Computed values

Task: estimate the r²SCAN+rVV10 result for the reaction Hf-O + H2 → Hf-H + H-O of one molecule with one Hf-O bond in amorphous Hf2Si2O5N2 (at one 2.21 Å bond picked for a low transition state, with the attacked Hf bonded to 6 O, and the leaving O to 3 Hf at angles of 99° and 137° to the bond, in the product) (remark: a learned potential made the glass; other bonds change too; the attacked bond doesn't fully break).
Answer: q_Bader(attacked Hf) 2.58 e, Bader charge of the leaving oxygen -1.33 e, QTAIM charge of the molecule's attacking H atom -0.59 e and net atomic charge of the transferred H from Bader analysis 0.63 e

Task: estimate the r²SCAN+rVV10 result for the reaction Hf-O + H2 → Hf-H + H-O of one molecule with one Hf-O bond in glassy HfAl2O5 (at a typical 2.11 Å Hf–O bond (attacked Hf with CN = 8 to O, leaving O bound to 2 Al + 1 Hf, angles 106° and 113° to the bond), final state) (remark: a learned potential made the glass; other bonds change too; the attacked bond doesn't fully break).
Answer: q_Bader(attacked Hf) 2.59 e, Bader charge of the leaving oxygen -1.50 e, QTAIM charge of the molecule's attacking H atom -0.53 e and net atomic charge of the transferred H from Bader analysis 0.64 e